Relaxed structures from a DFT study of a Si vacancy near the interface of SiO2 on relaxed Si0.25Ge0.75(001)

They can include metastable forms and reference structures, such as a clean host or a free molecule. Learned potentials proposed many of the starting structures, and made any amorphous part.

A periodic cell (Ge70H4O72Si65, charge -1, net moment 1 μB), relaxed in r2SCAN:
211
Lattice="11.2212 0 0 0 11.2212 0 0.0683 0.5976 30.4881" pbc="T T T"
O 10.653 5.509 0.149
O 11.172 0.396 0.324
O 3.564 11.148 0.418
Ge 6.656 1.181 0.481
Ge 1.704 7.464 0.55
O 5.352 9.312 0.507
Si 4.812 4.859 0.714
Si 0.998 1.565 0.818
Si 6.687 6.425 0.757
Si 10.105 10.453 0.787
Si 9.632 4.504 0.915
Si 2.775 0.417 1.813
Si 5.883 8.401 1.768
Ge 5.673 2.963 1.927
Ge 2.934 5.843 1.914
Ge 8.351 0.222 2.025
Ge 0.099 8.712 1.966
Ge 11.044 3.057 2.152
Ge 8.327 5.791 2.341
Ge 4.18 1.64 3.346
Ge 4.312 7.295 3.338
Ge 7.062 9.864 3.349
Ge 1.585 10.082 3.334
Ge 1.456 4.444 3.366
Ge 9.871 7.325 3.443
Ge 9.706 1.617 3.553
Ge 7.019 4.229 3.602
Ge 5.599 0.133 4.723
Ge 0.043 0.175 4.793
Si 2.834 3.045 4.793
Ge 0.039 5.837 4.812
Ge 5.587 5.78 4.837
Si 2.916 8.671 4.777
Si 8.487 8.657 4.863
Si 8.44 2.981 5.018
Ge 7.002 1.537 6.237
Ge 1.442 1.641 6.184
Si 4.185 4.407 6.222
Si 9.865 4.426 6.239
Ge 7.075 7.213 6.196
Ge 1.48 7.273 6.17
Si 4.237 10.02 6.195
Si 9.863 10.02 6.225
Ge 2.856 0.203 7.601
Ge 8.469 0.172 7.636
Ge 0.034 3.037 7.623
Ge 5.595 3.006 7.612
Ge 2.833 5.829 7.619
Ge 8.473 5.807 7.635
Ge 0.038 8.639 7.62
Ge 5.638 8.643 7.595
Ge 7.054 4.385 9.05
Ge 4.214 1.626 9.079
Ge 9.841 1.629 9.057
Ge 1.453 4.41 9.062
Ge 9.848 7.235 9.071
Ge 4.228 7.259 9.053
Ge 1.463 10.021 9.066
Ge 7.054 10.007 9.065
Si 8.438 8.629 10.449
Ge 0.033 0.208 10.478
Ge 5.642 0.209 10.491
Si 2.855 3.047 10.468
Si 8.468 3.021 10.46
Ge 5.61 5.802 10.452
Ge 11.243 5.788 10.479
Si 2.87 8.661 10.489
Si 9.837 4.378 11.847
Ge 7.032 7.237 11.838
Si 9.809 10.008 11.794
Ge 1.483 1.654 11.872
Ge 7.067 1.67 11.89
Si 4.214 4.415 11.858
Ge 1.48 7.204 11.851
Si 4.244 10.047 11.887
Ge 8.416 5.757 13.195
Ge 11.196 8.608 13.151
Ge 8.48 11.405 13.24
Ge 2.941 0.3 13.315
Ge 0.036 3.04 13.285
Ge 5.661 3.145 13.293
Ge 2.872 5.784 13.326
Ge 5.572 8.595 13.289
Ge 1.422 10.003 14.499
Ge 9.813 7.158 14.579
Ge 7.075 9.974 14.645
Ge 9.859 1.612 14.69
Ge 1.448 4.388 14.809
Ge 6.975 4.602 14.793
Ge 4.25 7.155 14.831
Ge 4.337 1.822 14.857
Si 8.394 3.047 15.954
Si 2.686 8.599 15.982
Si 8.499 8.57 15.988
Ge 0.071 11.34 16.044
Ge 11.198 5.857 16.14
Ge 5.743 11.411 16.098
Si 2.679 2.979 16.396
Ge 5.478 5.773 16.481
Ge 3.739 10.395 17.124
Si 10.327 9.479 17.158
Si 1.983 0.864 17.265
Si 0.85 7.81 17.306
Si 7.308 1.546 17.372
Ge 9.861 4.206 17.442
Si 7.036 7.425 17.454
O 2.843 3.98 17.756
H 10.87 3.14 17.895
O 8.596 0.906 18.218
Si 5.534 2.683 18.333
O 7.872 6.451 18.469
O 6.493 8.625 18.497
H 3.947 10.04 18.597
O 9.928 9.88 18.718
O 1.867 0.918 18.94
O 4.383 1.672 18.944
O 1.058 7.566 18.951
Si 8.894 5.472 19.219
Si 2.422 4.368 19.276
O 0.931 4.979 19.321
Si 9.089 11.098 19.364
O 5.881 3.648 19.585
Si 3.034 1.61 19.836
Si 0.443 6.411 19.905
O 10.053 6.394 19.903
O 3.363 5.449 20.006
Si 6.702 9.264 19.965
O 7.736 10.505 20.03
O 2.49 3.075 20.23
O 10.053 0.63 20.446
O 8.102 4.744 20.454
O 5.286 9.819 20.571
Si 6.566 4.4 20.819
O 7.25 8.142 21.022
O 5.68 5.719 21.082
O 3.903 7.67 21.093
O 3.386 0.907 21.234
Si 4.125 6.093 21.265
O 0.936 6.551 21.443
Si 4.44 9.043 21.721
Si 10.644 11.514 21.917
O 6.503 3.438 22.116
O 1.032 11.523 22.124
O 10.156 10.013 22.227
O 3.139 9.808 22.275
Si 2.615 11.335 22.398
Si 6.99 8.079 22.618
O 3.703 5.687 22.796
O 5.515 8.71 22.915
O 10.005 1.348 22.958
Si 0.397 6.54 22.964
O 7.099 6.564 23.149
O 10.424 7.597 23.117
O 10.947 5.129 23.415
O 8.11 8.925 23.414
Si 9.718 9.003 23.388
Si 6.434 3.088 23.683
O 3.065 0.608 23.868
O 1.659 6.842 23.938
O 5.164 2.165 24.031
O 7.733 2.215 24.042
Si 3.098 6.156 24.238
Si 9.27 1.851 24.299
O 6.351 4.471 24.547
Si 7.171 5.875 24.604
Si 10.142 4.766 24.772
O 10.198 9.486 24.832
Si 4.094 1.322 24.89
O 10.008 3.167 24.851
O 8.713 5.515 24.894
O 4.006 7.217 25.072
O 2.947 4.853 25.181
O 9.325 0.696 25.425
O 6.54 6.936 25.673
O 3.21 2.33 25.78
Si 10.191 10.654 25.918
O 4.825 11.52 25.928
O 11.003 5.239 26.048
O 0.52 11.063 26.134
Si 5.103 7.495 26.243
Si 3.264 3.82 26.373
O 5.04 9.053 26.72
O 4.69 4.077 27.093
Si 4.458 10.516 27.161
O 9.57 10.073 27.297
O 2.84 10.508 27.279
Si 1.381 11.143 27.501
O 2.184 3.92 27.556
Si 10.761 5.177 27.637
O 4.833 6.633 27.59
O 1.369 1.459 27.95
O 9.256 5.684 27.981
O 10.968 3.656 28.204
Si 5.22 5.163 28.164
O 6.809 4.874 28.283
O 0.618 6.193 28.304
Si 1.214 2.98 28.43
O 0.618 10.247 28.616
O 5.001 11.022 28.631
Si 10.294 9.741 28.702
Si 8.067 5.52 29.063
O 10.337 8.177 29.055
O 4.545 5.037 29.63
Si 0.224 7.105 29.592
H 7.415 2.348 29.733
O 7.518 6.91 29.744
O 9.502 10.512 29.878
O 1.602 2.997 29.996
O 8.643 4.548 30.249
Si 5.077 11.315 30.26
H 2.761 9.076 30.466

A periodic cell (Ge70H4O72Si65, charge -1, net moment 1 μB), relaxed in r2SCAN:
211
Lattice="11.2212 0 0 0 11.2212 0 0.0683 0.5976 30.4881" pbc="T T T"
O 10.67 5.484 0.146
O 11.163 0.342 0.322
O 5.394 9.312 0.447
O 3.596 11.14 0.414
Ge 6.694 1.192 0.502
Ge 1.719 7.423 0.512
Si 4.822 4.822 0.715
Si 6.701 6.39 0.723
Si 0.986 1.504 0.829
Si 10.101 10.39 0.765
Si 9.659 4.47 0.916
Si 5.896 8.383 1.711
Si 2.786 0.383 1.803
Ge 5.69 2.947 1.938
Ge 2.938 5.81 1.889
Ge 0.109 8.663 1.933
Ge 8.368 0.186 2.01
Ge 11.056 3.02 2.151
Ge 8.333 5.762 2.317
Ge 4.184 1.613 3.325
Ge 1.467 4.414 3.343
Ge 4.321 7.275 3.291
Ge 7.06 9.833 3.314
Ge 1.59 10.04 3.3
Ge 9.877 7.292 3.412
Ge 9.711 1.58 3.537
Ge 7.031 4.21 3.592
Ge 5.599 0.101 4.689
Si 2.92 8.636 4.738
Ge 0.051 0.138 4.756
Si 2.838 3.014 4.76
Ge 0.04 5.805 4.778
Ge 5.589 5.761 4.801
Si 8.488 8.626 4.82
Si 8.442 2.948 4.994
Ge 1.442 1.609 6.14
Ge 1.478 7.244 6.128
Ge 6.993 1.51 6.201
Si 4.185 4.379 6.173
Si 9.866 4.397 6.202
Ge 7.076 7.189 6.153
Si 4.233 9.99 6.153
Si 9.861 9.991 6.176
Ge 5.635 8.614 7.543
Ge 2.85 0.174 7.553
Ge 0.033 3.003 7.573
Ge 5.586 2.983 7.569
Ge 2.829 5.79 7.56
Ge 8.47 5.781 7.588
Ge 0.03 8.611 7.571
Ge 8.465 11.363 7.58
Ge 4.196 1.601 9.027
Ge 9.832 1.603 8.994
Ge 1.446 4.382 9.004
Ge 7.044 4.368 8.998
Ge 4.222 7.216 8.979
Ge 9.84 7.213 9.022
Ge 1.45 9.997 9.011
Ge 7.05 9.98 9.002
Si 2.838 3.026 10.415
Si 8.46 2.997 10.388
Ge 5.605 5.79 10.4
Ge 11.238 5.76 10.415
Si 2.854 8.603 10.396
Si 8.421 8.606 10.392
Ge 5.633 11.399 10.415
Ge 11.233 11.407 10.419
Si 9.789 9.983 11.732
Ge 1.441 1.648 11.811
Ge 7.057 1.643 11.8
Si 4.206 4.398 11.789
Si 9.816 4.367 11.768
Ge 1.475 7.17 11.788
Ge 7.014 7.235 11.799
Si 4.237 9.97 11.762
Ge 8.406 5.743 13.123
Ge 11.167 8.562 13.071
Ge 2.901 11.409 13.127
Ge 5.657 3.116 13.195
Ge 11.217 3.055 13.235
Ge 8.447 11.382 13.164
Ge 2.885 5.774 13.268
Ge 5.547 8.595 13.256
Ge 1.397 9.963 14.387
Ge 9.791 7.14 14.531
Ge 9.784 1.616 14.606
Ge 4.295 1.652 14.573
Ge 7.043 9.998 14.618
Ge 1.443 4.408 14.743
Ge 6.959 4.589 14.709
Ge 4.242 7.144 14.809
Si 8.338 3.047 15.913
Si 2.637 8.591 15.918
Si 8.462 8.572 15.922
Ge 0.041 11.352 15.868
Si 2.748 2.789 15.997
Ge 5.686 11.455 16.049
Ge 11.201 5.882 16.117
Ge 5.517 5.75 16.43
Ge 3.711 10.386 17.025
Si 1.947 0.83 17.084
Si 10.218 9.608 17.06
Ge 9.876 4.168 17.346
Si 0.754 7.924 17.265
Si 6.972 1.823 17.386
Si 7.107 7.381 17.451
H 10.925 3.141 17.814
O 8.111 1.193 18.448
O 8.091 6.53 18.461
O 6.475 8.525 18.501
H 3.907 10.054 18.504
O 9.705 10.21 18.511
O 1.713 0.755 18.745
Si 5.19 2.906 18.724
O 4.081 4.164 18.796
O 0.941 7.774 18.918
O 4.208 1.614 18.953
O 1.619 5.327 19.211
Si 9.002 5.397 19.157
Si 8.831 11.271 19.355
Si 2.782 1.475 19.719
Si 2.777 4.346 19.757
O 10.317 6.075 19.835
Si 0.657 6.479 19.846
O 2.115 2.91 20.03
Si 6.623 9.177 19.97
O 7.605 10.457 20.041
O 6.089 3.104 20.067
O 8.16 4.715 20.38
O 9.866 0.711 20.456
O 5.154 9.643 20.531
Si 6.752 4.23 21
O 3.139 0.778 21.116
O 5.729 5.477 21.14
O 7.189 8.089 21.059
O 3.206 4.899 21.21
O 3.956 7.435 21.281
O 1.006 6.737 21.404
Si 4.307 5.926 21.748
Si 4.375 8.926 21.762
Si 10.489 11.478 21.892
O 9.984 9.955 22.047
O 0.883 11.426 22.189
O 3.058 9.719 22.273
O 6.977 3.507 22.425
Si 2.496 11.251 22.376
Si 6.949 8.051 22.66
Si 0.551 6.676 22.946
O 9.835 1.21 23.022
O 5.497 8.746 22.955
O 6.989 6.53 23.196
O 10.603 7.738 23.221
Si 9.707 9.048 23.339
O 11.087 5.277 23.395
O 4.24 5.856 23.363
O 8.12 8.813 23.456
O 3.08 0.633 23.772
Si 6.573 3.056 23.916
O 1.861 6.947 23.867
O 5.184 2.232 24.016
Si 9.298 1.862 24.393
O 7.695 2.014 24.421
Si 3.196 6.308 24.516
O 9.934 3.316 24.568
Si 10.186 4.888 24.683
Si 7.208 5.909 24.673
O 10.139 9.784 24.68
Si 4.077 1.365 24.828
O 6.53 4.433 24.793
O 8.807 5.726 24.84
O 2.828 5.001 25.377
O 3.925 7.401 25.461
O 9.698 0.95 25.662
O 3.202 2.418 25.684
O 6.553 6.974 25.727
Si 10.345 10.725 25.934
O 4.762 11.559 25.905
O 11.03 5.174 26.026
O 0.723 10.852 26.147
Si 3.254 3.851 26.412
Si 5.206 7.585 26.439
O 5.259 9.154 26.869
O 4.697 4.152 27.074
Si 4.557 10.589 27.207
O 9.682 10.052 27.252
O 2.96 10.437 27.434
O 2.233 3.831 27.64
Si 10.778 5.092 27.61
Si 1.482 11.037 27.562
O 5.012 6.694 27.78
O 1.386 1.373 27.936
O 9.273 5.599 27.958
O 10.98 3.563 28.158
Si 5.268 5.147 28.209
O 6.839 4.77 28.321
O 0.633 6.1 28.296
Si 1.217 2.888 28.438
O 5.112 11.191 28.63
Si 10.341 9.686 28.682
O 0.674 10.177 28.672
O 10.361 8.112 28.994
Si 8.103 5.444 29.062
O 4.555 4.951 29.647
Si 0.241 7.046 29.559
H 7.441 2.343 29.743
O 7.558 6.843 29.727
O 9.518 10.443 29.846
O 1.579 2.924 30.004
O 8.693 4.486 30.249
Si 5.131 11.357 30.273
H 2.784 9.037 30.446

A periodic cell (Ge70H4O72Si65, charge -1, net moment 1 μB), relaxed in r2SCAN:
211
Lattice="11.2212 0 0 0 11.2212 0 0.0683 0.5976 30.4881" pbc="T T T"
O 10.667 5.483 0.118
O 11.202 0.383 0.321
O 3.568 11.129 0.431
Ge 6.667 1.156 0.467
Ge 1.718 7.436 0.523
O 5.361 9.294 0.499
Si 4.828 4.836 0.716
Si 1.015 1.555 0.838
Si 6.703 6.409 0.76
Si 10.132 10.438 0.771
Si 9.653 4.491 0.912
Si 2.791 0.401 1.828
Si 5.9 8.386 1.76
Ge 5.699 2.941 1.921
Ge 2.95 5.825 1.905
Ge 0.125 8.692 1.948
Ge 8.374 0.203 2.008
Ge 11.059 3.046 2.162
Ge 8.353 5.779 2.338
Ge 4.213 1.618 3.345
Ge 4.334 7.274 3.329
Ge 7.092 9.844 3.338
Ge 1.609 10.055 3.33
Ge 1.487 4.425 3.365
Ge 9.905 7.307 3.435
Ge 9.726 1.593 3.55
Ge 7.052 4.205 3.594
Ge 5.636 0.112 4.716
Ge 0.073 0.154 4.785
Si 2.872 3.024 4.787
Ge 0.073 5.82 4.807
Ge 5.619 5.758 4.825
Si 2.947 8.649 4.772
Si 8.522 8.639 4.852
Si 8.47 2.961 5.015
Ge 7.038 1.513 6.233
Ge 1.48 1.618 6.175
Si 4.227 4.38 6.215
Si 9.902 4.404 6.231
Ge 1.517 7.25 6.166
Ge 7.112 7.189 6.181
Si 4.275 9.996 6.186
Si 9.9 9.998 6.217
Ge 2.901 0.182 7.591
Ge 8.513 0.153 7.627
Ge 0.075 3.015 7.613
Ge 5.645 2.985 7.611
Ge 2.873 5.797 7.605
Ge 8.514 5.788 7.624
Ge 0.08 8.62 7.614
Ge 5.681 8.618 7.582
Ge 9.895 1.602 9.048
Ge 7.12 4.356 9.05
Ge 4.277 7.218 9.028
Ge 7.102 9.982 9.049
Ge 4.259 1.604 9.07
Ge 1.493 4.386 9.056
Ge 9.89 7.214 9.062
Ge 1.512 9.998 9.057
Ge 5.662 5.768 10.434
Si 8.491 8.616 10.441
Si 2.894 3.018 10.46
Si 8.551 3.001 10.466
Ge 0.066 5.773 10.472
Si 2.921 8.614 10.457
Ge 0.089 11.41 10.473
Ge 5.702 11.41 10.471
Si 4.262 4.388 11.836
Ge 1.521 7.188 11.843
Ge 7.086 7.205 11.813
Si 4.293 10.002 11.828
Si 9.869 9.989 11.791
Ge 1.533 1.627 11.879
Ge 7.139 1.646 11.869
Si 9.939 4.342 11.873
Ge 8.496 5.754 13.17
Ge 0.03 8.596 13.164
Ge 5.656 8.602 13.246
Ge 8.567 11.407 13.238
Ge 5.663 3.054 13.253
Ge 2.881 5.724 13.299
Ge 3.003 11.447 13.252
Ge 0.184 3.056 13.362
Ge 1.466 10.008 14.513
Ge 9.899 7.108 14.592
Ge 7.163 9.953 14.62
Ge 9.941 1.626 14.705
Ge 7.039 4.517 14.693
Ge 4.189 7.222 14.715
Ge 4.325 1.709 14.785
Ge 1.694 4.314 14.968
Si 8.44 3.044 15.962
Si 2.694 8.606 16.027
Si 8.613 8.592 15.954
Ge 5.812 11.371 16.037
Ge 0.225 11.431 16.081
Ge 0.084 5.819 16.152
Ge 5.711 6.039 16.182
Si 3.217 3.036 16.703
Ge 3.839 10.375 17.125
Si 10.395 9.574 17.16
Si 2.194 0.94 17.316
Si 7.201 1.631 17.343
Si 0.837 7.797 17.356
Ge 9.888 4.229 17.451
Si 7.147 7.533 17.487
H 10.849 3.138 17.943
O 2.7 4.218 17.865
Si 5.262 2.678 18.212
O 8.423 1.062 18.336
O 7.839 6.458 18.477
O 6.542 8.692 18.512
H 4.069 9.979 18.58
O 9.836 10.007 18.656
O 1.989 0.84 18.991
O 0.964 7.505 18.998
O 4.522 1.584 19.214
Si 8.835 5.438 19.224
O 5.676 3.864 19.287
Si 2.316 4.391 19.412
Si 9.016 11.197 19.377
O 0.794 4.92 19.553
Si 3.083 1.57 19.949
Si 0.328 6.402 20.004
O 9.934 6.367 19.993
Si 6.687 9.318 20.004
O 7.715 10.554 20.093
O 3.199 5.484 20.187
O 2.493 3.037 20.258
O 7.959 4.638 20.35
O 10.033 0.662 20.457
Si 6.389 4.35 20.65
O 5.263 9.853 20.604
O 7.223 8.18 21.042
O 5.606 5.684 21.11
O 3.914 7.701 21.1
Si 4.077 6.129 21.346
O 3.351 0.926 21.39
O 0.814 6.672 21.525
Si 4.423 9.067 21.755
O 6.282 3.291 21.887
Si 10.606 11.452 21.911
O 10.136 9.922 22.131
O 0.985 11.469 22.162
O 3.108 9.79 22.33
Si 2.557 11.304 22.49
Si 6.976 8.125 22.641
O 3.677 5.787 22.89
O 9.947 1.21 23.006
Si 0.294 6.559 23.043
O 5.492 8.726 22.951
O 7.136 6.605 23.128
O 10.306 7.584 23.278
O 10.852 5.122 23.416
O 8.063 9.011 23.441
Si 9.675 9.044 23.393
Si 6.325 3.035 23.485
O 7.665 2.217 23.848
O 2.971 0.55 23.979
O 5.095 2.104 23.95
O 1.556 6.836 24.021
Si 9.159 1.819 24.265
O 6.266 4.444 24.314
Si 3.014 6.195 24.315
Si 7.094 5.827 24.534
O 9.918 3.126 24.8
Si 10.05 4.723 24.767
O 10.21 9.649 24.769
Si 4.067 1.305 24.899
O 8.607 5.436 24.928
O 2.894 4.862 25.216
O 3.876 7.265 25.178
O 9.156 0.735 25.471
O 6.422 6.85 25.619
O 3.232 2.347 25.797
Si 10.122 10.745 25.923
O 4.841 11.532 25.934
O 10.942 5.17 26.033
O 0.431 11.223 26.163
Si 5.056 7.492 26.27
Si 3.271 3.833 26.39
O 5.047 9.058 26.726
O 4.713 4.123 27.063
Si 4.437 10.515 27.146
O 2.811 10.511 27.196
O 9.551 10.06 27.278
Si 1.37 11.171 27.481
O 2.226 3.922 27.604
Si 10.757 5.139 27.628
O 4.85 6.661 27.65
O 1.448 1.455 28.019
O 9.26 5.65 27.994
O 10.997 3.629 28.215
Si 5.229 5.172 28.176
O 6.814 4.861 28.302
O 0.615 6.177 28.262
Si 1.252 2.98 28.468
O 0.62 10.231 28.569
O 4.95 11.011 28.63
Si 10.297 9.726 28.672
O 10.345 8.163 29.03
Si 8.076 5.497 29.077
O 4.549 5.008 29.636
Si 0.23 7.084 29.558
H 7.424 2.321 29.717
O 7.541 6.893 29.752
O 9.527 10.501 29.861
O 1.621 3.018 30.037
O 8.651 4.523 30.264
Si 5.071 11.296 30.256
H 2.778 9.046 30.439

A periodic cell (Ge70H4O72Si65), relaxed in r2SCAN:
211
Lattice="11.2212 0 0 0 11.2212 0 0.0683 0.5976 30.4881" pbc="T T T"
O 10.614 5.535 0.141
O 11.153 0.315 0.344
O 5.397 9.303 0.438
O 3.596 11.124 0.435
Ge 6.692 1.183 0.5
Ge 1.697 7.42 0.492
Si 4.811 4.816 0.711
Si 6.696 6.379 0.717
Si 0.985 1.478 0.821
Si 10.094 10.368 0.8
Si 9.649 4.478 0.911
Si 5.897 8.374 1.699
Si 2.78 0.37 1.815
Ge 5.685 2.938 1.928
Ge 2.926 5.81 1.872
Ge 0.111 8.645 1.948
Ge 8.36 0.184 2.017
Ge 11.064 3.023 2.121
Ge 8.319 5.751 2.324
Ge 4.185 1.606 3.323
Ge 1.469 4.408 3.329
Ge 4.314 7.266 3.278
Ge 7.056 9.824 3.309
Ge 1.591 10.024 3.308
Ge 9.871 7.275 3.411
Ge 9.718 1.585 3.518
Ge 7.021 4.194 3.59
Ge 0.048 0.133 4.744
Si 2.924 8.623 4.736
Ge 5.597 11.308 4.679
Si 2.84 3.008 4.751
Ge 5.579 5.75 4.789
Ge 0.039 5.788 4.767
Si 8.485 8.617 4.813
Si 8.446 2.938 4.983
Ge 1.444 1.603 6.124
Ge 1.476 7.23 6.114
Ge 7.069 7.175 6.135
Si 4.236 9.979 6.145
Ge 7 1.491 6.182
Si 4.182 4.369 6.172
Si 9.867 4.385 6.19
Si 9.86 9.983 6.164
Ge 2.852 0.166 7.532
Ge 5.596 2.962 7.548
Ge 5.637 8.602 7.528
Ge 0.036 2.993 7.558
Ge 2.82 5.782 7.552
Ge 8.467 5.77 7.564
Ge 0.03 8.6 7.551
Ge 8.467 11.349 7.571
Ge 4.202 1.586 9.005
Ge 9.843 1.587 8.973
Ge 7.054 4.346 8.97
Ge 1.439 4.372 8.996
Ge 4.22 7.208 8.96
Ge 9.831 7.202 8.994
Ge 1.454 9.988 8.982
Ge 7.053 9.958 8.988
Si 2.847 3.014 10.39
Si 8.48 2.98 10.363
Ge 5.604 5.762 10.354
Ge 11.217 5.757 10.394
Si 2.849 8.601 10.373
Si 8.43 8.589 10.38
Ge 0.022 11.387 10.394
Ge 5.638 11.377 10.391
Ge 1.451 7.178 11.749
Si 4.23 9.963 11.743
Si 9.806 9.967 11.716
Ge 1.453 1.633 11.778
Ge 7.084 1.611 11.753
Si 9.82 4.348 11.759
Si 4.212 4.391 11.758
Ge 7.008 7.191 11.754
Ge 5.672 3.069 13.118
Ge 8.4 5.728 13.111
Ge 11.173 8.56 13.082
Ge 2.896 11.401 13.114
Ge 8.476 11.366 13.14
Ge 11.249 3.037 13.204
Ge 2.845 5.769 13.198
Ge 5.562 8.564 13.191
Ge 1.401 9.972 14.407
Ge 4.339 1.635 14.526
Ge 9.794 7.101 14.523
Ge 7.065 9.936 14.54
Ge 9.832 1.6 14.579
Ge 1.47 4.401 14.713
Ge 6.974 4.477 14.664
Ge 4.154 7.18 14.713
Si 8.402 3.001 15.913
Si 8.447 8.531 15.893
Ge 0.107 11.401 15.899
Si 2.986 2.983 15.967
Si 2.629 8.61 15.965
Ge 5.734 11.38 15.95
Ge 11.211 5.844 16.102
Ge 5.469 5.746 16.206
Si 2.09 0.988 17.039
Si 10.225 9.612 17.043
Ge 3.756 10.431 17.004
Si 7.052 1.669 17.297
Si 0.713 7.889 17.259
Ge 9.901 4.15 17.372
Si 7.045 7.329 17.441
H 10.944 3.122 17.841
O 5.808 2.589 17.884
O 7.991 6.424 18.403
O 8.092 1.101 18.452
O 6.438 8.48 18.471
H 3.98 10.184 18.499
O 9.724 10.161 18.514
O 1.877 0.926 18.691
O 0.768 7.736 18.913
O 3.861 4.249 19.003
Si 4.76 2.846 19.101
Si 8.89 5.318 19.165
O 1.367 5.3 19.403
Si 8.839 11.201 19.376
Si 2.87 1.627 19.768
O 10.1 6.088 19.943
Si 0.439 6.525 19.937
Si 2.551 4.389 19.989
Si 6.602 9.108 19.96
O 7.62 10.36 20.04
O 7.943 4.54 20.238
O 1.99 2.909 20.285
O 5.758 2.96 20.378
O 9.857 0.672 20.463
O 5.144 9.604 20.507
O 7.14 7.983 21.015
O 3.252 0.742 21.055
Si 6.613 4.142 21.071
O 5.619 5.415 21.189
O 3.919 7.431 21.312
O 3.02 4.989 21.407
O 0.813 6.943 21.447
Si 4.241 5.936 21.838
Si 4.371 8.918 21.768
Si 10.536 11.491 21.899
O 10.067 9.959 22.091
O 0.942 11.482 22.113
O 3.077 9.739 22.279
Si 2.549 11.283 22.337
O 7.041 3.535 22.495
Si 6.942 7.991 22.628
O 5.51 8.724 22.935
O 9.897 1.225 23.033
Si 0.539 6.804 23.028
O 6.985 6.487 23.199
O 11.074 5.393 23.413
O 8.125 8.775 23.36
Si 9.685 9.121 23.406
O 4.284 5.898 23.451
O 10.689 7.89 23.515
O 3.112 0.684 23.731
O 1.918 7.001 23.847
O 5.225 2.25 24.047
Si 6.628 3.048 23.978
Si 9.346 1.911 24.388
O 7.734 1.968 24.447
O 9.869 3.414 24.439
Si 3.2 6.346 24.571
Si 10.172 4.957 24.683
Si 7.216 5.921 24.702
O 9.852 9.987 24.724
Si 4.088 1.394 24.824
O 6.603 4.42 24.863
O 8.819 5.824 24.888
O 2.779 5.038 25.402
O 3.902 7.433 25.536
O 9.85 1.133 25.714
O 3.201 2.454 25.656
O 6.532 6.995 25.723
O 4.737 11.576 25.909
O 11.026 5.13 26.037
Si 10.308 10.832 25.976
O 0.7 10.755 26.131
Si 3.233 3.873 26.41
Si 5.212 7.61 26.474
O 5.282 9.18 26.889
O 4.677 4.195 27.061
Si 4.546 10.601 27.21
O 9.639 10.194 27.308
O 2.952 10.412 27.427
Si 1.469 11.002 27.537
O 2.223 3.813 27.644
Si 10.769 5.059 27.62
O 5.044 6.719 27.819
O 1.361 1.352 27.856
O 9.264 5.57 27.96
O 10.971 3.536 28.177
Si 5.262 5.158 28.214
O 6.826 4.751 28.334
O 0.618 6.072 28.308
Si 1.209 2.848 28.416
O 5.086 11.213 28.635
Si 10.325 9.713 28.689
O 0.664 10.19 28.686
O 10.356 8.121 28.914
Si 8.095 5.423 29.065
Si 0.209 7.057 29.532
O 4.538 4.946 29.647
H 7.446 2.33 29.744
O 7.56 6.827 29.73
O 9.507 10.397 29.9
O 1.595 2.846 29.977
O 8.686 4.471 30.257
Si 5.124 11.354 30.276
H 2.769 9.037 30.447
